AlMe2Cl adsorbed on a free monolayer of MoSe2 (molecular adsorbate, areal density 0.66 nm⁻²) was studied in r2SCAN+rVV10, where its deformation energy of the surface equals 0.01 eV, its E(adsorbate in adsorbed geometry) − E(relaxed free adsorbate) equals 0.13 eV, its interaction energy of adsorbate and substrate frozen in their adsorbed geometries equals -0.72 eV and its E_ads,nl (nonlocal dispersion part of the adsorption energy) equals -0.34 eV.